As1 Bi2 P1 Rb4 Sr4 in I4mm by MACE-MPA-0+D3(BJ) (machine-learned potential) → bulk modulus B_0 20 GPa
Al1 Ga1 Li2 S2 Se2 in C2 by r²SCAN → lowest Γ-point phonon frequency excluding acoustic modes (imaginary reported as negative) 98.50 cm⁻¹